With r2SCAN meta-GGA, we obtain for Ga₂Rh₂Sn in No. 164 a formation energy of -0.5 eV per atom.